DFT results

HSE06 predicts that the N_O–Sc_Hf complex in monoclinic hafnium oxide (P2_1/c) (charge -1, spin 1/2, on the O site with 4 Hf at a mean 2.20 Å, about C1 symmetry, nucleus: Hf with 6 O at 2.03 to 2.29 Å and 1 N at 2.13 Å, 2.13 Å from the atom with the most spin) (remark: this charge is never the stable one; the isotropic part lacks core polarization) has a hafnium-177 hyperfine interaction tensor eigenvalue closest to zero of -14.4 MHz, a principal component of A(¹⁷⁷Hf) with the second-largest magnitude of -16.4 MHz and a ¹⁷⁷Hf HFC principal value Aii (greatest in magnitude) of -18.1 MHz.